{"formula": "CuNb2O6", "sg": "P-1", "case": "(100) surface, 10.9 Å film", "xc": "hybrid DFT (HSE06)", "remark": "not the ground state", "surface formation energy [J m-2]": 0.72}
{"formula": "CuRbO2", "sg": "C2/c", "case": "Rb-site K, 1/8 substitution", "xc": "DFT (r2SCAN)", "calculated largest gap near E_F [eV]": 1.304, "calculated ε(lowest unoccupied) − ε(highest occupied) [eV]": 1.304}
{"formula": "ZrCaO3(010) surface", "sg": "Cmcm", "case": "t_film = 15.5 Å", "xc": "DFT (LDA)", "ionization potential (IP) [eV]": 3.44}
{"formula": "Pd2ScLa", "sg": "P4/mmm", "xc": "MACE-MPA-0 (machine-learned potential)", "cell volume per atom [A^3/atom]": 21.2}
{"formula": "α-OsP4", "case": "Os-site Ru, 1/6 substitution", "xc": "EV93", "calculated largest gap near E_F [eV]": 0.789, "calculated ε(lowest unoccupied) − ε(highest occupied) [eV]": 0.789, "measured": "undoped OsP4 (r, CdP4 type, P21/c): band gap 0.4 eV (powder, 300 to 500 K, thermal gap, twice the resistivity activation energy, resistivity vs temperature)"}
{"formula": "Ge2Si5C", "sg": "Cm", "xc": "r²SCAN+D3(BJ)+SOC", "remark": "doubtful: it includes the strain energy of another functional's geometry", "ΔE_f [eV per atom]": 0.29}
{"formula": "Sc4V3FeO12", "sg": "P-1", "xc": "GAM", "net spin moment [μ_B/atom]": 0.50}
{"formula": "Sr2Sb2Te", "case": "(101) surface slab, around 12 Å in thickness, indices relative to the ordered structure's axes, outermost Sb exchanged for As", "xc": "HSEsol+SOC", "ionization potential (IP) [eV]": 2.76}
{"formula": "GaBaLiP2(100) surface", "sg": "C2/m", "case": "t_film = 10.8 Å", "xc": "DFT (LDA)", "electron affinity (EA) [eV]": 3.08}
{"formula": "CrGe2", "sg": "Pnma", "xc": "DFT (r2SCAN)", "electronic DOS in a window of about ±0.4 eV centered on the Fermi energy [states/eV per atom]": 0.270, "Hill shear modulus [GPa]": 117.9, "E_VRH [GPa]": 282.7, "VRH Poisson's ratio": 0.199, "polycrystalline longitudinal sound velocity [km/s]": 6.378, "transverse elastic wave velocity in the polycrystal [km/s]": 3.910}
{"formula": "CuAuSi(110) surface", "sg": "F-43m", "case": "t_film = 4.0 Å", "xc": "r²SCAN+rVV10+SOC", "remark": "doubtful", "electronic DOS in a window of about ±0.2 eV centered on the Fermi energy [states/eV per atom]": 0.433}
{"formula": "VTi6Sb2", "sg": "P-62m", "xc": "r²SCAN+D3(BJ)", "electronic DOS in a window of about ±0.4 eV centered on the Fermi energy [states/eV per atom]": 0.931}